Simulation summary

We ran ωB97M-V/SMD//B3LYP-D4 with no outer waters on [WO<sub>2</sub>F<sub>3</sub>(OH)]²⁻(aq) (distorted octahedral, singlet) and found that its W charge in Knizia's intrinsic atomic orbital scheme is 2.15 e, its average intrinsic atomic orbital (IAO) charge per F ligand is -0.68 e, its net charge of the coordinated OH group in the intrinsic atomic orbital basis is -0.49 e, its average IAO charge per oxo ligand is -0.82 e and its highest IAO charge on any H atom is 0.395 e.
We ran ωB97M-V/SMD//B3LYP-D4 with no outer waters on aqueous [WOF5(OH)]²⁻ (pentagonal bipyramidal, singlet) and found that its W charge in Knizia's intrinsic atomic orbital scheme is 2.30 e, its average intrinsic atomic orbital (IAO) charge per F ligand is -0.62 e, its net charge of the coordinated OH group in the intrinsic atomic orbital basis is -0.50 e, its intrinsic atomic orbital (IAO) partial charge of the oxo ligand is -0.70 e and its highest IAO charge on any H atom is 0.383 e.
When [WO<sub>2</sub>(C<sub>2</sub>H<sub>3</sub>O<sub>2</sub>)(OH)<sub>3</sub>]²⁻(aq) (distorted octahedral, singlet, ligand bound by 1 carboxyl O; ligand, in any protonation state: acetate) is calculated with ωB97M-V/SMD//B3LYP-D4 with no outer waters, the W charge in Knizia's intrinsic atomic orbital scheme is 2.05 e, the intrinsic atomic orbital charge on the acetate ligand is -0.73 e, the mean IAO charge of the hydroxo ligands is -0.56 e, the average IAO charge per oxo ligand is -0.82 e and the highest IAO charge on any H atom is 0.381 e.
When [WO<sub>2</sub>(H<sub>3</sub>SiO<sub>4</sub>)<sub>2</sub>(H<sub>2</sub>O)<sub>2</sub>] dissolved in water (distorted octahedral, singlet, ligand bound by 2 O, protonated at O ×6; ligand, in any protonation state: silicate) is calculated with ωB97M-V/SMD//B3LYP-D4 with no outer waters, the W charge in Knizia's intrinsic atomic orbital scheme is 2.06 e, the IAO fragment charge averaged over the H<sub>3</sub>SiO<sub>4</sub> ligands is -0.39 e, the average IAO charge per oxo ligand is -0.71 e, the average net charge per water ligand from IAO population analysis is 0.07 e and the highest IAO charge on any H atom is 0.434 e.
When aqueous [WO(C4H4O5)(OH)2] (distorted octahedral, singlet, ligand bound by 1 alcohol O and 2 carboxyl O, protonated at carboxyl O; ligand, in any protonation state: L-malate) is calculated with ωB97M-V/SMD//B3LYP-D4 with no outer waters, the W charge in Knizia's intrinsic atomic orbital scheme is 2.12 e, the intrinsic atomic orbital charge on the L-malate ligand is -0.87 e, the mean IAO charge of the hydroxo ligands is -0.33 e, the intrinsic atomic orbital (IAO) partial charge of the oxo ligand is -0.60 e and the highest IAO charge on any H atom is 0.441 e.
When [WO(O<sub>2</sub>)<sub>2</sub>(OH)<sub>2</sub>]²⁻(aq) (distorted pentagonal bipyramidal, singlet, ligand bound by 4 O; ligand, in any protonation state: peroxide) is calculated with ωB97M-V/SMD//B3LYP-D4 with no outer waters, the W charge in Knizia's intrinsic atomic orbital scheme is 2.05 e, the IAO fragment charge averaged over the O<sub>2</sub> ligands is -1.05 e, the mean IAO charge of the hydroxo ligands is -0.60 e, the intrinsic atomic orbital (IAO) partial charge of the oxo ligand is -0.76 e and the highest IAO charge on any H atom is 0.383 e.
When aqueous [WO2(H2PO4)(OH)(H2O)2] (distorted octahedral, singlet, ligand bound by 1 phosphoryl O, protonated at phosphoryl O ×2; ligand, in any protonation state: phosphate) is calculated with ωB97M-V/SMD//B3LYP-D4 with no outer waters, the W charge in Knizia's intrinsic atomic orbital scheme is 2.06 e, the sum of IAO partial charges over the atoms of the H<sub>2</sub>PO<sub>4</sub> ligand is -0.56 e, the average IAO charge per oxo ligand is -0.69 e, the net charge of the coordinated OH group in the intrinsic atomic orbital basis is -0.39 e, the average net charge per water ligand from IAO population analysis is 0.13 e and the highest IAO charge on any H atom is 0.448 e.
When [WO(C<sub>4</sub>H<sub>4</sub>O<sub>6</sub>)(OH)<sub>2</sub>(H<sub>2</sub>O)] dissolved in water (distorted octahedral, singlet, ligand bound by 1 alcohol O and 1 carboxyl O, protonated at alcohol O and carboxyl O; ligand, in any protonation state: L-tartrate) is calculated with ωB97M-V/SMD//B3LYP-D4 with no outer waters, the W charge in Knizia's intrinsic atomic orbital scheme is 2.13 e, the intrinsic atomic orbital charge on the L-tartrate ligand is -0.95 e, the mean IAO charge of the hydroxo ligands is -0.33 e, the IAO charge on the water ligand is 0.08 e, the intrinsic atomic orbital (IAO) partial charge of the oxo ligand is -0.60 e and the highest IAO charge on any H atom is 0.437 e.
When [WO<sub>2</sub>(C<sub>6</sub>H<sub>4</sub>NO<sub>2</sub>)(OH)(H<sub>2</sub>O)] dissolved in water (distorted octahedral, singlet, ligand bound by 1 carboxyl O and 1 ring N; ligand, in any protonation state: picolinate) is calculated with ωB97M-V/SMD//B3LYP-D4 with no outer waters, the W charge in Knizia's intrinsic atomic orbital scheme is 2.03 e, the intrinsic atomic orbital charge on the picolinate ligand is -0.39 e, the IAO charge on the water ligand is 0.14 e, the net charge of the coordinated OH group in the intrinsic atomic orbital basis is -0.38 e, the average IAO charge per oxo ligand is -0.70 e and the highest IAO charge on any H atom is 0.440 e.
When [WO<sub>2</sub>(C<sub>2</sub>H<sub>3</sub>O<sub>2</sub>)<sub>2</sub>(OH)<sub>2</sub>]²⁻(aq) (distorted octahedral, singlet, ligand bound by 2 carboxyl O; ligand, in any protonation state: acetate) is calculated with ωB97M-V/SMD//B3LYP-D4 with no outer waters, the W charge in Knizia's intrinsic atomic orbital scheme is 2.04 e, the mean intrinsic atomic orbital charge per acetate ligand is -0.74 e, the average IAO charge per oxo ligand is -0.78 e, the mean IAO charge of the hydroxo ligands is -0.49 e and the highest IAO charge on any H atom is 0.393 e.
When [WO<sub>2</sub>F<sub>2</sub>(OH)<sub>2</sub>]²⁻(aq) (distorted octahedral, singlet) is calculated with ωB97M-V/SMD//B3LYP-D4 with no outer waters, the W charge in Knizia's intrinsic atomic orbital scheme is 2.11 e, the average intrinsic atomic orbital (IAO) charge per F ligand is -0.71 e, the average IAO charge per oxo ligand is -0.82 e, the mean IAO charge of the hydroxo ligands is -0.52 e and the highest IAO charge on any H atom is 0.387 e.
We ran ωB97M-V/SMD//B3LYP-D4 with no outer waters on aqueous-phase [WO<sub>2</sub>F(OH)<sub>2</sub>(H<sub>2</sub>O)]− (distorted octahedral, singlet) and found that its W charge in Knizia's intrinsic atomic orbital scheme is 2.09 e, its partial charge of the coordinated fluorine atom in the intrinsic atomic orbital basis is -0.68 e, its average IAO charge per oxo ligand is -0.78 e, its mean IAO charge of the hydroxo ligands is -0.48 e, its IAO charge on the water ligand is 0.10 e and its highest IAO charge on any H atom is 0.424 e.